According to DFT (r2SCAN), an In atom (with a share of the trapped electrons; neighbours O at 2.11, 2.18 and 2.23 Å; nearest metal In at 2.80 Å; 3.6 Å from the defect) at interstitial H (charge -1; as a hydroxyl; nearest metals Ga at 2.3 Å, Ga at 2.8 Å, In at 3.3 Å, In at 3.3 Å and In at 3.6 Å) in amorphous InGaZnO$_4$ quenched at 270 K/ps (remark: a learned potential made the glass; metals trap two of the electrons, and in HSE06 such forms are almost never as stable as charge +1) has a gain of s electrons in the atom's sphere (relative to the same atom without the defect) of 0.17.